DFT results

We ran optB88-vdW on C6H10Cl4N4Sn (P-1) (remark: doubtful: it includes the strain energy of another functional's geometry) and found that its formation energy from the elements is -0.31 eV per atom.
We ran LDA on Na2Ga2S3Se (R3m) (remark: doubtful: it includes the strain energy of another functional's geometry) and found that its formation energy from the elements is -0.31 eV per atom.
We ran PBEsol on Hf4Se (Pm-3m) and found that its formation energy from the elements is 0.04 eV per atom.
We ran r2SCAN+rVV10 on SnSi2C2 (R3m, rhombohedral) and found that its formation energy from the elements is 0.27 eV per atom.